{"formula": "MnBaKCsBr6", "sg": "P3m1", "xc": "GGA-PBEsol", "remark": "doubtful: the cell and its end members may not have kept one structure", "mixing enthalpy with respect to P-3m1 Cs2BaMnBr6 and P-3m1 K2BaMnBr6 [meV per atom]": 0.789}